Calculated properties

We ran HSE06 on BiY₄SbS₄ [P4/mmm] (remark: doubtful: it includes the strain energy of another functional's geometry) and found that its energy of formation is -1.46 eV per atom.

When TiAg₂Br₆ [R3̄] is calculated with vdW-DF-C09 (remark: doubtful: it includes the strain energy of another functional's geometry), the energy of formation is -1.15 eV per atom.

When Ag2Sn5 [C2/m] is calculated with OFR2 (remark: doubtful: it includes the strain energy of another functional's geometry), the energy of formation is 0.13 eV per atom.

When Ga7AlAs2Sb6 [Pm] is calculated with r2SCAN, the energy of formation is -0.27 eV per atom.